First-principles data

| Compound | Space group | Case | Method | Result |
|---|---|---|---|---|
| Sc₃Zr₂Co₂ | - | thin film exposing the (001) face, around 15 Å in thickness, indices relative to the ordered structure's axes | LDA+SOC | DOS near EF (about ±0.2 eV) 1.318 states/eV per atom |
| ordered ZrSb₀.₅P₀.₅ | P6₃/mmc | - | hybrid DFT (HSE06) | calculated band gap 0.0 eV |